First-principles data

1. Ni4CuAl5 [P4/mmm], (101) surface, 8.5 Å film: HSE12 vacuum work function 4.4 eV
2. monoclinic Zn3CdMg4O8 [Pm], neutral Mg vacancy (V_Mg) (site 2 of 4), 32-atom cell, from the pure elements: r2SCAN formation energy E_f 8.7 eV
3. hexagonal NaIBr2 [P63/mmc]: r2SCAN+D3(BJ) cell volume per atom 36 Å³ per atom
4. tetragonal Sc5SiS4 [I4/m], Ga at the Si position (Ga_Si), 1 in 4: PBEsol mean density of states in a window of roughly ±0.4 eV centred on E_F 0.396 states/eV per atom
5. trigonal Al3AgNiPt(11-20) [P3m1], 8.6 Å film: r2SCAN mean nearest-neighbour distance 2.460 Å, film thickness measured between the outermost atomic centers 7.316 Å, shortest interatomic distance 2.325 Å
6. SrMgZn2F8 [Cmmm]: PET-MAD-S 1.6 (machine-learned potential) cell volume per atom 13 Å³ per atom
7. L12-ordered PtFe3, W at the Pt position (W_Pt), 1 in 8: HSE06 mean density of states in a window of roughly ±0.4 eV centred on E_F 0.401 states/eV per atom, spin polarization near E_F -43.59 %, cell spin magnetic moment 74.34 μ_B, maximum spin magnetic moment on a single atom 3.220 μ_B
8. orthorhombic Al6Ni3Co2Ru [Pmm2], neutral Ni vacancy (V_Ni) (next to 8 Al, 5 Ni and 1 Ru), 24-atom cell: HSE06 (remark: doubtful) cell spin magnetic moment 3.389 μ_B, maximum spin magnetic moment on a single atom 1.293 μ_B
9. monoclinic Bi4STeSe4 [Cm]: r2SCANh calculated band gap 1.0 eV
10. trigonal Pd2MnO6 [P-31m], sheet, 2 layers: LDA net magnetic moment μ 0.3 Bohr magnetons per atom
11. tetragonal Fe2Sr2BaO6 [I4/mmm]: HISS (remark: not the ground state) maximum spin magnetic moment on a single atom 4.047 μ_B
12. cubic Cu3MoSe4 [P-43m], neutral Se vacancy (V_Se), 32-atom cell: vdW-DF3-opt1 (remark: doubtful: the average over energy may be far from the value at the Fermi level itself, and can even change the other way) mean density of states in a window of roughly ±0.4 eV centred on E_F 0.589 states/eV per atom
13. hexagonal In3FeSc3Ge2(10-10) [P-62m], 18.3 Å film: PET-OMat-S (machine-learned potential) surface energy 0.9 J m⁻²
14. tetragonal AgPd5Sc4 [P4/mmm]: PBEsol mean density of states in a window of roughly ±0.2 eV centred on E_F 0.579 states/eV per atom
15. tetragonal AgZr4(101) [I4/mmm], 9.4 Å film: PBEsol mean density of states in a window of roughly ±0.2 eV centred on E_F 1.266 states/eV per atom
16. fcc NpH2(111), 5.9 Å film: r2SCAN (remark: not the ground state) vacuum work function 3.3 eV